With DFT-r2SCAN, we obtain for GaAlO<sub>3</sub> (Pnma) a volume of 8.8 Å^3/atom. With DFT-HSE06, we obtain for MgPdF6 (R-3) a calculated minimum direct band gap of 4.22 eV. Calculations on InGaBr2 (Pmma) with a fit to the RPA's screening (on r2SCAN's bands) yield a reciprocal screening length of 1.14 Å⁻¹. With DFT-PBEsol, we obtain for SeO<sub>2</sub> (Cc) a net magnetization of 0.00 μB per atom. Calculations on Y<sub>3</sub>ThIrBr<sub>5</sub> (Cm) with r2SCAN+rVV10 yield a ΔE<sub>f</sub> of -1.66 eV per atom. Calculations on LaNiP (P-6m2) with DFT-PBEsol yield an electron-phonon resistivity at 300 K of 47.3 μΩ cm. Calculations on Y2AsPo5 (Amm2) with r2SCAN+rVV10 yield a ΔE<sub>f</sub> of -0.79 eV per atom. With DFT-HSE06, we obtain for Li<sub>2</sub>HfF<sub>6</sub> (P-31m) a calculated minimum direct band gap of 10.02 eV. Calculations on LiNbRhIn (F-43m) with evGW0 from PBE yield a minimum vertical QP gap in eigenvalue-only self-consistent GW with fixed W (evGW0) of 1.23 eV. With r2SCAN+rVV10, we obtain for NbBS (P-3m1) a net magnetization of 0.00 μB per atom. Calculations on B2S2O9 (C2) with r2SCAN+rVV10 (remark: without LO-TO splitting) yield a highest-frequency Γ mode without LO–TO splitting of 1447 cm-1. With PBEsol, quasi-harmonic to first order, we obtain for ErZn<sub>2</sub>Ga<sub>2</sub> (I4/mmm) a direction-averaged linear CTE at 300 K from PBEsol of 15.8 ppm/°C, a PBEsol mean coefficient of linear thermal expansion (CLTE) between 300 and 1000 K of 16.3 ppm/°C, an average Grüneisen parameter at 300 K (PBEsol) of 1.83 and a PBEsol thermal pressure coefficient at 300 K of 4.21 MPa/K. With r2SCAN+rVV10, we obtain for Cs2HgI2F2 (I4/mmm) a ρ of 5.71 g/cm³ and a cohesive energy E<sub>c</sub> of 2.83 eV per atom. Calculations on BaPtSb (P-6m2) with r2SCAN, from the optical spectrum yield a plasma frequency of the conduction electrons of 4.28 eV. Calculations on PtUO<sub>4</sub> (C2/m) (temperature: 600, doping: 20) with DFT-r2SCAN yield an n-type conductivity mass at 600 K and a doping level of 10²⁰ cm⁻³ of 11.63 m_e, a Fermi surface complexity factor at 600 K for an electron concentration of 10²⁰ cm⁻³ of 0.5, a peak thermoelectric power factor (PF) for electrons along the most favorable axis at 600 K with a constant relaxation time of 10 fs of 31.9 μW/(cm K²), a conductivity effective mass at a hole concentration of 10²⁰ cm⁻³ and 600 K of 1.75 m_e, a p-type N<sub>v</sub>*K* at 600 K and a carrier density of 10²⁰ cm⁻³ of 3.3 and a doping-optimized p-type power factor along the most favorable axis at 600 K for a 10 fs scattering time of 89.6 μW/(cm K²). Calculations on antifluorite Li<sub>2</sub>Te (carriers: holes) with a thermal average over PBEsol's bands (fitted to HSE06's, with spin-orbit coupling) yield a m*<sub>h</sub>,cond (HSE06 bands) of 0.697 m_e.